When a Sn–H defect pair (Sn(Hf)–H(i)) in monoclinic HfO2 (space group P21/c) (total spin moment of 1 μB in the 0 charge state and 0 μB in the -1 charge state, with a metastable structure in the 0 charge state) is calculated with DD-r2SCAN (remark: one charge is never the lowest (negative U); it has rearranged away from the named sites), the transition level above valence band (0/-1) is 3.15 eV and the transition level below conduction band (0/-1) is 3.43 eV.
When CH3O adsorbed on Mo(110) precovered with 4.5 N(CH3)2 per nm² (1.12 nm² cell) is calculated with r2SCAN+rVV10//rev-vdW-DF2 (remark: the same calculation in rev-vdW-DF2 missed its lab check on clean surfaces; the layer rearranges into a higher form than its reference, and a lower one may exist), the formation energy (against CH4(g), H2O(g) and H2(g)) is -0.12 eV and the change in adsorption energy from the clean surface (positive if weaker) is 0.45 eV.
We ran TASK on N on O's site near the interface of SiO2 on Si(001) (Δz = 0.3 Å into Si from interface 2, site with coordination 2 (all Si)) (remark: one site in one model; includes a wider rearrangement of the stack; its depth differs with its charge; the same calculation in HSE06 missed its lab check) and found that its effective correlation energy U (charge 0) is 0.80 eV.
When one impact of a neutral 25 eV Kr atom on a-SiO2 bearing 4.1 Si–CH3 groups per nm² (along the surface normal, aiming point 0.1 Å from the uppermost Si atom, trajectory missing H 1.7 Å above the top by 1.28 Å and C 0.8 Å above the top by 1.40 Å, 0 K slab, depth d > 0 below the host's highest atom, d < 0 above it) is calculated with r2SCAN molecular dynamics (remark: the total energy wasn't well conserved; one trajectory, not a mean; a learned potential made the glass), the kinetic energy of the slab (at 1.3 fs) is 0.00 eV, the kinetic energy of the slab (at 10.3 fs) is 0.00 eV, the kinetic energy of the slab (at 19.3 fs) is 0.10 eV, the kinetic energy of the slab (at 28.3 fs) is 1.01 eV, the kinetic energy of the slab (at 37.3 fs) is 2.73 eV and the kinetic energy of the slab (at 47.8 fs) is 4.93 eV.
We ran BEEF-vdW on rev-vdW-DF2 geometries on an ordered monolayer of C6H6O (R-OH → RO* + ½ H2, R = phenyl) on clean Au(111) (packing density 4.58 molecules/nm², 2 per supercell) (remark: not checked against measurements; without the herringbone reconstruction) and found that its reaction energy per molecule (from the uncoated surface and the gas, negative if favourable) is 0.78 eV and its work function of the uncoated surface is 5.38 eV.
We ran DFT-PBEsol on P substituting for Al at the Σ5 (210)[001] symmetric tilt grain boundary in NiAl with the CsCl structure (1 solute atom per 0.73 nm²) (remark: not checked against measurements) and found that its segregation energy from a substitutional site in bulk NiAl (negative if bound) (most stable site) is -0.91 eV.
When C2H4 adsorbed on Ir(111) precovered with 5.8 N per nm² (1.03 nm² cell) is calculated with rev-vdW-DF2, the shortest bond from adsorbate C to surface Ir is 2.15 Å, the C-H bond length within the adsorbate is 1.10 Å and the C-C bond length within the adsorbate is 1.50 Å.
When Y/Al co-doped BaTiO3 perovskite (3 Y replacing Ba and 3 Al replacing Ti per 8 f.u.) (single stress-free SQS cell, P1, axes a_pc ≤ b_pc ≤ c_pc) is calculated with PBEsol on r2SCAN+rVV10 geometries (remark: not checked against measurements), the mean Born effective charge of Ti along a is 5.85 e, the mean Born effective charge of Ti along b is 6.36 e, the mean Born effective charge of Ti along c is 6.23 e, the mean Born effective charge of Al along a is 3.94 e, the mean Born effective charge of Al along b is 3.32 e and the mean Born effective charge of Al along c is 3.30 e.
When an O atom (bonded to 3 Ga; 3.26 Å from the defect) at an O vacancy (charge +2; the missing O was bonded to 3 Ga; nearest metals Ga at 2.4 Å, Ga at 2.7 Å, Ga at 2.8 Å, Ga at 3.0 Å and Ga at 3.0 Å) in amorphous Ga2O3 (a-Ga2O3) is calculated with HSE06 on r2SCAN geometries (remark: such values missed their lab check; a learned potential made the glass), the quadrupole coupling C_Q of ¹⁷O is 4.04 MHz.
We ran PBEsol ΔSCF on r2SCAN+rVV10 geometries on an O atom (bonded to C, and to Ru of the surface) of intact adsorbed Ru(acac)3 on clean Ru(0001) (adsorbate coverage of 0.63 per nm²) (remark: not checked against measurements; partly dissociated, with a bond stretched by over 18%) and found that its core-level O 1s binding-energy shift (relative to O bonded to 2 H in gaseous H2O, after adding the adsorbate-free surface's work function) is -3.98 eV.
When the reaction SiH3OC(CH3)(CHC(CH3)(O))* → acac* + SiH3* on Pt(111) (acac: acetylacetonate) is calculated with harmonic transition-state theory on RPBE//rev-vdW-DF2 (remark: the path may rise further; it probably has a faster way to split; only an estimate, as no saddle converged; further bonds break past the saddle), the log10 of the backward rate constant in s⁻¹ (300 °C, per site at unit coverages) is 9.0 and the log10 of the reaction probability per collision from the gas (300 °C) is -11.4.
We ran RPBE//r2SCAN+rVV10 on the reaction Hf* + 4 F* + 4 SiI4(g) → Hf vacancy + HfI4(g) + 4 SiFI3(g) at a top Hf atom (originally bonded to 6 F) on non-crystalline HfOF2 (1.39 nm² surface cell) (remark: r2SCAN+rVV10 missed its lab check on which materials etch; one site of one small amorphous model) and found that its overall reaction energy per atom removed is 0.31 eV.
We ran PBEsol on HSE06 geometries on a Cl-for-C substitution complexed with a vanadium-for-Si substitution in 4H-CSi (space group P63mc) (4H polytype, charge +1, spin 3/2, on the quasi-cubic site of C and the quasi-cubic site of Si, about Cs symmetry, nucleus: Cl with 3 Si at 2.24 to 2.55 Å and 1 V at 2.35 Å, part of the defect, 2.35 Å from the atom with the most spin) and found that its quadrupole coupling eQVzz/h of ³⁵Cl is 14.0 MHz and its net spin on the atom (in its Voronoi cell) is 0.076 electrons.
We ran optB88-vdW//rev-vdW-DF2 on the reaction Ni(Me-amd)2* → Ni(CH3NC(CH3)NCH2)(Me-amd)* + H* on Ni/Si-terminated NiSi(111) precovered with 3.9 I per nm² (1.54 nm² cell, Me-amd: N,N'-dimethylacetamidinate) (remark: the same calculation in rev-vdW-DF2 missed its lab check on clean surfaces' barriers; the surface itself rearranges; the layer rearranges into a higher form than its reference, and a lower one may exist; an adsorbed state may be short-lived; it may split as it lands; the barrier may be far too high, as the path may not begin at the reactant's lowest pose) and found that its activation barrier from the adsorbed reactant is 1.40 eV.
We ran r2SCAN with HSE06 band edges on a Mn-for-Zn substitution (Mn(Zn)) in zinc-blende SZn (μ_i = μ_i(pure element) for every species) (remark: not checked against measurements) and found that its formation energy with Fermi level in mid gap is -0.28 eV and its most stable charge with Fermi level in mid gap is 0.00 e.
We ran DFT (r2SCAN) on an O atom (bonded to 3 In and 1 Ga; 2.60 Å from the defect) at an O vacancy (charge 0; the missing O was bonded to 2 In and 1 Ga; nearest metals In at 1.9 Å, In at 2.1 Å, Ga at 2.2 Å, In at 3.6 Å and In at 3.6 Å) in amorphous ternary oxide containing indium and gallium in a mole ratio of 2 to 1 (remark: such values missed their lab check; a learned potential made the glass; it may ionize in a larger cell) and found that its quadrupole coupling C_Q of ¹⁷O is -3.34 MHz and its field-gradient asymmetry η is 0.53.
We ran HSE06 on r2SCAN+rVV10 geometries on a 180°-rotated CaBr2 homobilayer of CdI2 type in the AbC AcB stacking (stacking sequence read from the bottom up, capital letters denote anions) (remark: not checked against measurements) and found that its valence band maximum relative to the vacuum above (at 0.20 of the way from Γ to K) is -8.292 eV, its share of the valence band maximum on layer 1 from the bottom is 46 %, its share of the valence band maximum on layer 2 from the bottom is 54 %, its conduction band minimum relative to the vacuum above (at M) is -2.167 eV, its share of the conduction band minimum on layer 1 from the bottom is 68 % and its share of the conduction band minimum on layer 2 from the bottom is 32 %.
When HfOsGe (space group P-62m) is calculated with DFT (r2SCAN) (remark: not checked against measurements; the phonons aren't converged; the lattice has imaginary phonons at 295 K in one or more functionals), the product ρλ of resistivity and mean free path (constant mean free path, along a) is 38.7 ×10⁻¹⁶ Ω m², the product ρλ of resistivity and mean free path (constant mean free path, along c) is 7.37 ×10⁻¹⁶ Ω m² and the product ρλ of resistivity and mean free path (constant mean free path, averaged over directions) is 16.0 ×10⁻¹⁶ Ω m².
We ran r2SCAN+rVV10 on Sr-doped polar orthorhombic (Pca2_1) ZrO2 with Sr on 3.12% of cation sites, compensating vacancies on 1.56% and uncompensated vacancies on 1.56% of the O sites (relaxed lattice parameters and positions (zero stress), one Zr31SrO62 SQS, no configurational averaging) and found that its density is 5.954 g/cm³ and its effective polar phonon frequency is 300 cm-1.
When a Mg–Y defect pair (Mg(Al)–Y(Al)) in α-Al2O3 (charge +2, spin 3/2, about C1 symmetry, nucleus: O with 4 Al at 1.88 to 2.06 Å, 2.43 Å from the atom with the most spin) is calculated with hybrid DFT (HSE06), the isotropic ¹⁷O hyperfine coupling a is -8.70 MHz, the axial ¹⁷O hyperfine coupling b (A∥ = a + 2b) is -10.7 MHz, the quadrupole coupling eQVzz/h of ¹⁷O is -1.59 MHz, the field-gradient asymmetry η is 0.74, the net spin on the atom (in its Voronoi cell) is 0.187 electrons and the net s spin on the atom (in its PAW sphere) is 0.005 electrons.
We ran LC-ωPBE-D3(BJ)/SMD//B3LYP-D4 on the aqueous cleavage of the Si-N bond of Si(OSi(OH)3)(OH)2-NHSiH3 (a cluster model of nitride with silica on it) by HO2⁻ (keeping its O-O bond) (3 additional explicit H₂O, etchant at 1 mol L⁻¹, associative reaction path) (remark: this method missed its lab check) and found that its Gibbs energy of the reactant complex relative to the separated reactants (25 °C) is -18.5 kJ/mol, its Gibbs energy of the first transition state relative to the separated reactants (Si-O forms, 25 °C) is 15.0 kJ/mol, its Gibbs energy of the first intermediate relative to the separated reactants (adduct, 25 °C) is -0.3 kJ/mol, its Gibbs energy of the second transition state relative to the separated reactants (H transfer, 25 °C) is 22.7 kJ/mol, its Gibbs energy of the second intermediate relative to the separated reactants (adduct, 25 °C) is -6.1 kJ/mol and its Gibbs energy of the third transition state relative to the separated reactants (Si-N breaks, 25 °C) is 9.6 kJ/mol.
We ran DFT (r2SCAN) on an O atom (bonded to 1 In, 1 Ga and 2 Zn; 3.58 Å from the defect) at interstitial H (charge -1; as H on metal; nearest metals Zn at 1.6 Å, Ga at 1.7 Å, Zn at 3.0 Å, Ga at 3.2 Å and In at 3.3 Å) in InGaZnO4 (amorphous, quench rate = 3 K/ps) (remark: not checked against measurements; a learned potential made the glass; usually not the lowest form at this charge; without the cell's charged background, about 0.2 eV higher per unit of positive charge; with the core hole its sign may differ) and found that its initial-state O 1s binding-energy shift (relative to its element's mean in the defect-free film) is 0.67 eV and its initial-state O 1s binding-energy shift (relative to the same atom without the defect) is 0.32 eV.
When SiHCl3* dissociation into SiHCl2* and Cl* on the Si-terminated (112) surface of tetragonal MoSi2 with 6.5 preadsorbed Br atoms per nm² (surface cell area 1.24 nm²) is calculated with rev-vdW-DF2 (remark: the layer has a lower arrangement that the search missed; the barrier may be too high, as the path starts above the reactants' lowest state; the surface itself rearranges; counts from the reactant's rearranged layer; the top may be too high, as its layer is in a higher form than the reactant's), the Si-Cl distance in the transition state (breaking bond) is 2.35 Å, the magnitude of the transition state's imaginary frequency (rigid slab) is 70 cm-1, the net Bader charge on the adsorbate in the transition state is -0.39 e and the zero-point correction to the forward barrier is -0.03 eV.
We ran DFT (r2SCAN) on cleavage through a sheet of interstitial O in the (10-10) plane of GaN (space group P63mc) (wurtzite structure, 1.51 O per nm² or 1 per 4 primitive cells of the plane, neutral cell, cut between atomic planes 1.84 Å apart, with Ga and N outermost on both sides, with O on the relaxed surface after cleaving) (remark: may be a surface state) and found that its depth of the highest filled level below the vacuum level (of the face with O) is 6.13 eV.